Cd3Mg2S3Te2 in I-4m2, #119 by PBEsol (remark: without LO-TO splitting) → highest-frequency Γ mode without LO–TO splitting 322 cm-1
Co4PtPd2Ni3 in P4mm, #99, at 20 GPa by r2SCAN → cell volume per atom 11.2 Å³ per atom
Sn3Pb5O8 in I4mm, #107 by r2SCAN → calculated E_g (direct) 1.140 eV
BaMoWO6 in P312, #149 by MVS → near-Fermi-level density of states (DOS, window half-width ≈ 0.4 eV) 0.291 states/eV per atom, spin polarization P close to the Fermi level 99.85 %, largest on-site spin moment 1.614 μ_B